DFT results

Task: estimate the LDA result for Ir on the Hf site in Co$_2$HfSi$_2$ [I4/mmm, tetragonal] (20% Ir doping).
Answer: density of states within about 0.4 eV of the Fermi level 0.584 states/eV per atom

Q: What does HSE give for the S$_6$Sc$_5$ (010) surface [C2/m, monoclinic] (5.4-Å-thick slab)?
A: The theoretical band gap is 0.00 eV.

Task: estimate the r2SCAN+SOC result for the AgTi$_2$Zr$_3$ (110) surface [P4/mmm, tetragonal] (8.7-Å-thick slab) (remark: doubtful: it includes the strain energy of another functional's geometry).
Answer: surface energy 1.66 J/m²

Q: What does HSE give for Hf2Zr2Ir2CoNi [P-4m2]?
A: The magnetic moment is 0.26 μB per atom.

Task: estimate the HSE result for a neutral vacancy on the Ag sublattice in Ag$_2$Pd$_9$Sc [P4/mmm, tetragonal] (periodic cell with 24 atoms).
Answer: density of states within about 0.4 eV of the Fermi level 0.610 states/eV per atom

Q: What does GGA-PBEsol give for Fr$_2$Pd$_3$Te$_4$ [Fmmm, orthorhombic] (remark: doubtful)?
A: The electron effective mass is 0.60 electron masses.

Q: What does HSE12 give for a nanosheet of AsClSe [C2/m, monoclinic] (1L)?
A: The electron effective mass is 0.45 electron masses.

Q: What does GGA-PBEsol give for a (010) thin film of IrRhW (approximately 9 Å thick, indexed in the unit cell of the ordered structure)?
A: The lattice constant a is 4.758 Å, the lattice constant b is 4.771 Å, the mean distance to the nearest neighbour is 2.605 Å and the height between the outermost atoms is 6.456 Å.

Task: estimate the HSE result for Ag on the Pd site (next to 3 Ga, 4 Pd, 3 Sc and 1 Zr) in Ga$_2$Pd$_4$ScZr [P-6m2, hexagonal] (sublattice concentration 1/16).
Answer: substitution energy 1.48 eV

Q: What does HISS give for the BaCaPb (101) surface [P4/nmm, tetragonal] (8.9-Å-thick slab)?
A: The ionization energy is 3.79 eV.

Task: estimate the HISS result for the F$_8$Ni$_2$Pt (100) surface [C2/m, monoclinic] (9.2-Å-thick slab) (remark: not the ground state).
Answer: electron affinity 4.45 eV

Task: estimate the r²SCAN result for Al$_8$As$_{12}$GaIn$_3$ [Cm, monoclinic].
Answer: hole mass (harmonic mean over directions) 0.220 m_e and energy of mixing from InAl2As3 and GaAl2As3 in the Imm2 structure 2.595 meV/atom

Q: What does LDA give for a neutral Mo vacancy (site 1 of 2) in a sheet of TaMo2S6 (27-atom cell)?
A: The density of states within about 0.4 eV of the Fermi level is 0.499 states/eV per atom.

Task: estimate the r²SCAN result for Cd on the Mg site (next to 6 Ga and 6 Mg) in GaMg$_2$ [P-62m, hexagonal] (sublattice concentration 1/24).
Answer: substitution energy -0.03 eV

Task: estimate the r2SCAN+D3(BJ) result for BaTiS4 [C2/c].
Answer: formation energy -1.60 eV per atom

Task: estimate the GGA-PBEsol result for the Cd$_3$S$_2$Se (10-10) surface [P6$_3$mc, hexagonal] (10.9-Å-thick slab).
Answer: ionization energy 5.72 eV